DFT results

formula  space group  case  functional  remark  isotropic ³¹P hyperfine coupling constant [MHz]  ³¹P anisotropic hyperfine coupling constant b (A∥ = a + 2b) [MHz]
zinc-blende gallium phosphide  F-43m, cubic  Ga antisite on the P site (GaP), charge +1, spin 3/2, about Td symmetry, nucleus: P with 4 Ga at 2.35 to 2.36 Å, 7.72 Å from the atom with the most spin, mean of 12 alike  DD-PBE0 on HSE06 geometries  the ground state is unsure; the isotropic part lacks core polarization  6.72  2.05